r²SCAN+U+rVV10 gives LiMo$_2$O$_4$ [Imma, orthorhombic] a largest site-resolved magnetic moment of 1.66 μ_B, a magnetic polarization J of 0.00 T and a FM stabilisation energy against the most favourable competing order of -116 meV per magnetic atom. r²SCAN+rVV10 gives Bi4Te3S3 [Cm] (temperature: 300) a lattice contribution to the c-axis thermal conductivity at 300 K from Boltzmann transport theory at the r2SCAN level of 1.81 W m⁻¹ K⁻¹. r2SCAN predicts that MgTiMoSe4 [Cm] has a K$_0$ of 72 GPa. Boltzmann equation in r²SCAN, with S's mass set to 79 predicts that skutterudite Sn$_3$Ir$_2$S$_3$ [R-3, rhombohedral] (temperature: 300, mass of: S, mass: 79.0) has an average lattice thermal conductivity at 300 K (BTE, r2SCAN) with the atomic mass of one element changed of 6.94 W m⁻¹ K⁻¹, a maximum directional κ$_L$ at 300 K from the r2SCAN phonon Boltzmann transport equation with one element's mass modified of 7.51 W m⁻¹ K⁻¹, a lattice thermal conductivity along the least conductive direction at 300 K (BTE, r2SCAN, one element's atomic mass modified) of 6.66 W m⁻¹ K⁻¹, a ratio of κ$_{ph}$ along the most conductive direction to that along the least conductive at 300 K with one element assigned a different mass (Boltzmann transport, r²SCAN meta-GGA) of 1.13, a κ$_{lat}$ (avg., isotopically pure, 300 K, r2SCAN-BTE, mass of one element modified) of 7.02 W m⁻¹ K⁻¹ and a r²SCAN BTE mode-averaged phonon linewidth normalized by frequency at 300 K with mass substitution on one element of 0.50 %.